First-principles data

DFT (r2SCAN) run on NdFe4Al8 intermetallic [I4/mmm], (110) slab, NdFe2-terminated, with 2 Al beneath finished: work function = 3.25 eV
DFT (r2SCAN) run on LiYGa4 [P-6m2], (10-11) surface, ending in Ga over YGa finished: work function = 3.92 eV